Task: estimate the RPBE result for diffusion of N along the Σ9 (114)[1-10] symmetric tilt grain boundary of fcc Rh (remark: the same calculation in r2SCAN missed its lab check).
Answer: migration barrier of the interstitial N (along [1-10]) 0.97 eV and migration barrier of the interstitial N (along [22-1]) 1.78 eV

Task: estimate the r2SCAN result for N diffusion along the coincidence interface of Ru(0001) with Ti-terminated TiN(111) (matched at 16:13 surface cells, rotated by 13.9°, TiN strained by 0.3% and 0.3%) (remark: this method missed its lab check; an idealized interface).
Answer: migration barrier of the interstitial N (along [2-1-10]) 2.56 eV and migration barrier of the interstitial N (along [01-10]) 2.56 eV